First-principles data

YbRu₂P₂ in I4/mmm, 99Ru Mössbauer spectroscopy / r²SCAN / isomer shift against Ru metal (Ru) -0.43 mm/s / quadrupole coupling (Ru) 0.11 mm/s / field gradient Vzz (Ru) 1.36 ×10²¹ V/m² / field gradient's asymmetry (Ru) 0.00
Zr3RuN in Cmcm, 99Ru Mössbauer spectrum / r²SCAN / isomer shift against Ru metal (Ru) 0.16 mm/s / quadrupole coupling (Ru) 0.55 mm/s / field gradient Vzz (Ru) 7.08 ×10²¹ V/m² / field gradient's asymmetry (Ru) 0.79
Sr₂LaRuO₆ in C2/m, 99Ru Mössbauer spectroscopy / r²SCAN / isomer shift against Ru metal (Ru) 0.07 mm/s / quadrupole coupling (Ru) -0.04 mm/s / field gradient Vzz (Ru) -0.57 ×10²¹ V/m² / field gradient's asymmetry (Ru) 0.71
Zr₆RuSb₂ in P6̄2m, 99Ru Mössbauer spectroscopy / r²SCAN / isomer shift against Ru metal (Ru) 0.31 mm/s / quadrupole coupling (Ru) 1.30 mm/s / field gradient Vzz (Ru) 16.8 ×10²¹ V/m² / field gradient's asymmetry (Ru) 0.00
AgNiRuF₆ in P3̄1c, 99Ru Mössbauer spectroscopy / r²SCAN / isomer shift against Ru metal (Ru) -0.77 mm/s / quadrupole coupling (Ru) 1.40 mm/s / field gradient Vzz (Ru) 18.1 ×10²¹ V/m² / field gradient's asymmetry (Ru) 0.00
CaLa₂RuO₆ in P2₁/c, 99Ru Mössbauer spectroscopy / r²SCAN / isomer shift against Ru metal (Ru) -0.26 mm/s / quadrupole coupling (Ru) 1.28 mm/s / field gradient Vzz (Ru) 16.6 ×10²¹ V/m² / field gradient's asymmetry (Ru) 0.93
DyRu₂SiC in Cmcm, 99Ru Mössbauer spectroscopy / r²SCAN / isomer shift against Ru metal (Ru) -0.11 mm/s / quadrupole coupling (Ru) -0.65 mm/s / field gradient Vzz (Ru) -8.37 ×10²¹ V/m² / field gradient's asymmetry (Ru) 0.50
Hf₄Co₃Ru in I4/mmm, 99Ru Mössbauer spectroscopy / r²SCAN / isomer shift against Ru metal (Ru) 0.19 mm/s / quadrupole coupling (Ru) -0.06 mm/s / field gradient Vzz (Ru) -0.79 ×10²¹ V/m² / field gradient's asymmetry (Ru) 0.00
La6Ru2Zn in C2/m, 99Ru Mössbauer spectrum / r²SCAN / isomer shift against Ru metal (Ru) -0.07 mm/s / quadrupole coupling (Ru) 1.19 mm/s / field gradient Vzz (Ru) 15.4 ×10²¹ V/m² / field gradient's asymmetry (Ru) 0.15
SrRuAl₄ in Pmma, 99Ru Mössbauer spectroscopy / r²SCAN / isomer shift against Ru metal (Ru) -0.21 mm/s / quadrupole coupling (Ru) 0.20 mm/s / field gradient Vzz (Ru) 2.53 ×10²¹ V/m² / field gradient's asymmetry (Ru) 0.23
Hf3Mn2Ru in Cmmm, 99Ru Mössbauer spectrum / r²SCAN / isomer shift against Ru metal (Ru) -0.06 mm/s / quadrupole coupling (Ru) -0.10 mm/s / field gradient Vzz (Ru) -1.25 ×10²¹ V/m² / field gradient's asymmetry (Ru) 0.34
RuPdAs₆ in C2/m, 99Ru Mössbauer spectroscopy / r²SCAN / isomer shift against Ru metal (Ru) -0.33 mm/s / quadrupole coupling (Ru) -0.10 mm/s / field gradient Vzz (Ru) -1.29 ×10²¹ V/m² / field gradient's asymmetry (Ru) 0.92
BaRuGaP in P4/nmm, 99Ru Mössbauer spectrum / r²SCAN / isomer shift against Ru metal (Ru) -0.36 mm/s / quadrupole coupling (Ru) 0.47 mm/s / field gradient Vzz (Ru) 6.01 ×10²¹ V/m² / field gradient's asymmetry (Ru) 0.00
TaVRuAl in F4̄3m, 99Ru Mössbauer spectroscopy / r²SCAN / isomer shift against Ru metal (Ru) -0.14 mm/s / quadrupole coupling (Ru) 0.00 mm/s
Ba₃Ru₂IrO₉ in R3̄m, 99Ru Mössbauer spectroscopy / r²SCAN / isomer shift against Ru metal (Ru) -0.28 mm/s / quadrupole coupling (Ru) 0.10 mm/s / field gradient Vzz (Ru) 1.27 ×10²¹ V/m² / field gradient's asymmetry (Ru) 0.00
WRu₂Be in Fm3̄m, 99Ru Mössbauer spectroscopy / r²SCAN / isomer shift against Ru metal (Ru) -0.16 mm/s / quadrupole coupling (Ru) 0.00 mm/s
YRuF₆ in C2/m, 99Ru Mössbauer spectroscopy / r²SCAN / isomer shift against Ru metal (Ru) -0.78 mm/s / quadrupole coupling (Ru) -1.93 mm/s / field gradient Vzz (Ru) -25.0 ×10²¹ V/m² / field gradient's asymmetry (Ru) 0.01
Ti₂RuGa₂ in P4/mbm, 99Ru Mössbauer spectroscopy / r²SCAN / isomer shift against Ru metal (Ru) -0.32 mm/s / quadrupole coupling (Ru) 0.83 mm/s / field gradient Vzz (Ru) 10.7 ×10²¹ V/m² / field gradient's asymmetry (Ru) 0.00
La₂RuZn₂ in C2/m, 99Ru Mössbauer spectroscopy / r²SCAN / isomer shift against Ru metal (Ru) -0.03 mm/s / quadrupole coupling (Ru) -0.84 mm/s / field gradient Vzz (Ru) -10.9 ×10²¹ V/m² / field gradient's asymmetry (Ru) 0.19
Y₄MgRuCu₂ in R3̄m, 99Ru Mössbauer spectroscopy / r²SCAN / isomer shift against Ru metal (Ru) 0.21 mm/s / quadrupole coupling (Ru) 0.36 mm/s / field gradient Vzz (Ru) 4.63 ×10²¹ V/m² / field gradient's asymmetry (Ru) 0.00
Ru₂InSi in P4/mmm, 99Ru Mössbauer spectroscopy / r²SCAN / isomer shift against Ru metal (Ru) -0.56 mm/s / quadrupole coupling (Ru) 0.20 mm/s / field gradient Vzz (Ru) 2.64 ×10²¹ V/m² / field gradient's asymmetry (Ru) 0.00
AgZnRuF₆ in P3̄1c, 99Ru Mössbauer spectroscopy / r²SCAN / isomer shift against Ru metal (Ru) -0.77 mm/s / quadrupole coupling (Ru) 1.39 mm/s / field gradient Vzz (Ru) 18.0 ×10²¹ V/m² / field gradient's asymmetry (Ru) 0.00
La₂Ni₃RuGe₄ in P4̄m2, 99Ru Mössbauer spectroscopy / r²SCAN / isomer shift against Ru metal (Ru) -0.37 mm/s / quadrupole coupling (Ru) -0.13 mm/s / field gradient Vzz (Ru) -1.72 ×10²¹ V/m² / field gradient's asymmetry (Ru) 0.00
CoPtRuO6 in P-31c, 99Ru Mössbauer spectrum / r²SCAN / isomer shift against Ru metal (Ru) 0.07 mm/s / quadrupole coupling (Ru) 0.34 mm/s / field gradient Vzz (Ru) 4.42 ×10²¹ V/m² / field gradient's asymmetry (Ru) 0.00
ZrCoRuSi2 in I-4m2, 99Ru Mössbauer spectrum / r²SCAN / isomer shift against Ru metal (Ru) -0.17 mm/s / quadrupole coupling (Ru) 0.22 mm/s / field gradient Vzz (Ru) 2.81 ×10²¹ V/m² / field gradient's asymmetry (Ru) 0.00
Y5Ru2Sn in I4/mcm, 99Ru Mössbauer spectrum / r²SCAN / isomer shift against Ru metal (Ru) 0.21 mm/s / quadrupole coupling (Ru) -0.51 mm/s / field gradient Vzz (Ru) -6.53 ×10²¹ V/m² / field gradient's asymmetry (Ru) 0.13
RuBi4Cl2 in I4/m, 99Ru Mössbauer spectrum / r²SCAN+rVV10 / isomer shift against Ru metal (Ru) -0.55 mm/s / quadrupole coupling (Ru) -0.29 mm/s / field gradient Vzz (Ru) -3.72 ×10²¹ V/m² / field gradient's asymmetry (Ru) 0.00
Heusler Ru₂TiGa, 99Ru Mössbauer spectroscopy / r²SCAN / isomer shift against Ru metal (Ru) -0.35 mm/s / quadrupole coupling (Ru) 0.00 mm/s
La₂RuAuN in P4/mmm, 99Ru Mössbauer spectroscopy / r²SCAN / isomer shift against Ru metal (Ru) -0.04 mm/s / quadrupole coupling (Ru) -1.43 mm/s / field gradient Vzz (Ru) -18.4 ×10²¹ V/m² / field gradient's asymmetry (Ru) 0.00
GdRuGa3 in Pm-3m, 99Ru Mössbauer spectrum / r²SCAN / isomer shift against Ru metal (Ru) -0.42 mm/s / quadrupole coupling (Ru) 0.21 mm/s / field gradient Vzz (Ru) 2.74 ×10²¹ V/m²
NiRu4Ir4 in I4/mmm, 99Ru Mössbauer spectrum / r²SCAN / isomer shift against Ru metal (Ru) -0.04 mm/s / quadrupole coupling (Ru) 0.21 mm/s / field gradient Vzz (Ru) 2.77 ×10²¹ V/m² / field gradient's asymmetry (Ru) 0.22
VCoRuAl in F-43m, 99Ru Mössbauer spectrum / r²SCAN / isomer shift against Ru metal (Ru) -0.01 mm/s / quadrupole coupling (Ru) -0.03 mm/s / field gradient Vzz (Ru) -0.43 ×10²¹ V/m² / field gradient's asymmetry (Ru) 0.00